Calculated properties

formula	space group	case	method	remark	result
Fe<sub>5</sub>Ir<sub>4</sub>	#139	gap: HSE06	an index that was given by hand	with an index that was given by hand	mask-induced best-focus difference between two pitches 10.9 nm; absorber thickness for OD = 3 at λ = 193 nm 77 nm; contrast for dense lines and spaces on the mask 95.2 %; film RI at 193 nm 1.18; extinction coefficient k of the film at 193 nm 1.45
Ga<sub>2</sub>BiAs	#122	gap: HSE06	Meep, on r2SCAN+rVV10	-	mask-induced best-focus difference between two pitches 13.7 nm; contrast for dense lines and spaces on the mask 92.2 %
TaMn<sub>2</sub>Pd<sub>9</sub>	#123	gap: HSE06	Meep, on r2SCAN	-	mask-induced best-focus difference between two pitches 12.4 nm; contrast for dense lines and spaces on the mask 93.2 %
Hf<sub>3</sub>Rh<sub>4</sub>Si<sub>4</sub>	#71	gap: HSE06	an index that was given by hand	with an index that was given by hand	mask-induced best-focus difference between two pitches 12.5 nm; absorber thickness for OD = 3 at λ = 193 nm 57 nm; contrast for dense lines and spaces on the mask 93.4 %; film RI at 193 nm 1.10; extinction coefficient k of the film at 193 nm 1.95
Fe<sub>5</sub>Co<sub>2</sub>	#166	gap: HSE06	an index that was given by hand	with an index that was given by hand	mask-induced best-focus difference between two pitches 13.1 nm; absorber thickness for OD = 3 at λ = 193 nm 71 nm; contrast for dense lines and spaces on the mask 94.6 %; film RI at 193 nm 1.04; extinction coefficient k of the film at 193 nm 1.58
Nd<sub>3</sub>Ni<sub>2</sub>Ge<sub>2</sub>	#57	gap: HSE06	Meep, on r2SCAN	-	mask-induced best-focus difference between two pitches 9.2 nm; contrast for dense lines and spaces on the mask 92.8 %
YSc<sub>4</sub>S<sub>6</sub>	#63	gap: HSE06	an index that was given by hand	with an index that was given by hand	mask-induced best-focus difference between two pitches 13.5 nm; absorber thickness for OD = 3 at λ = 193 nm 57 nm; contrast for dense lines and spaces on the mask 98.8 %; film RI at 193 nm 3.60; extinction coefficient k of the film at 193 nm 1.71
Bi<sub>5</sub>Cu<sub>4</sub>S<sub>10</sub>	#12	gap: HSE06	Meep, on r2SCAN	-	mask-induced best-focus difference between two pitches 7.7 nm; contrast for dense lines and spaces on the mask 94.6 %
Mo<sub>5</sub>As<sub>4</sub>	#87	gap: HSE06	Meep, on r2SCAN	-	mask-induced best-focus difference between two pitches 7.3 nm; contrast for dense lines and spaces on the mask 93.0 %
Ag<sub>2</sub>SnTe<sub>2</sub>Se	#36	gap: HSE06	Meep, on r2SCAN with the gap of HSE06	-	mask-induced best-focus difference between two pitches 6.4 nm; contrast for dense lines and spaces on the mask 96.0 %
PrTl<sub>2</sub>	#65	gap: HSE06	Meep, on r2SCAN	-	mask-induced best-focus difference between two pitches 16.2 nm; contrast for dense lines and spaces on the mask 93.4 %
Hf<sub>5</sub>C<sub>4</sub>N	#71	gap: HSE06	Meep, on r2SCAN	-	mask-induced best-focus difference between two pitches 5.4 nm; contrast for dense lines and spaces on the mask 98.0 %
ZrGe2	Cmcm	gap: HSE06	Meep, on r2SCAN	-	mask-induced best-focus difference between two pitches 11.1 nm; contrast for dense lines and spaces on the mask 91.2 %
Hf<sub>3</sub>IrCu<sub>2</sub>	#164	gap: HSE06	an index that was given by hand	with an index that was given by hand	mask-induced best-focus difference between two pitches 12.2 nm; absorber thickness for OD = 3 at λ = 193 nm 37 nm; contrast for dense lines and spaces on the mask 97.3 %; film RI at 193 nm 4.90; extinction coefficient k of the film at 193 nm 2.51
V<sub>5</sub>GeB<sub>2</sub>	#140	gap: HSE06	Meep, on r2SCAN	-	mask-induced best-focus difference between two pitches 7.7 nm; contrast for dense lines and spaces on the mask 94.2 %
Au	Fm-3m	gap: HSE06	Meep, on r2SCAN	-	mask-induced best-focus difference between two pitches 6.6 nm; contrast for dense lines and spaces on the mask 99.5 %
Sc3Co4P4	Immm	gap: HSE06	Meep, on r2SCAN	-	mask-induced best-focus difference between two pitches 5.9 nm; contrast for dense lines and spaces on the mask 96.6 %
Na2AuSn3	P63/mmc	gap: HSE06	an index that was given by hand	with an index that was given by hand	mask-induced best-focus difference between two pitches 16.6 nm; absorber thickness for OD = 3 at λ = 193 nm 52 nm; contrast for dense lines and spaces on the mask 92.5 %; film RI at 193 nm 0.68; extinction coefficient k of the film at 193 nm 2.21